Calculated properties

We ran DFT (r2SCAN) on IrTa2Ge2 [#12] and found that its mean distance from the Ir site to its 4 nearest neighbours is 2.449 Å.